First-principles data

- TiHf2TaSe8 in #10: HSE06+D3(BJ) calculated electronic band gap 0.00 eV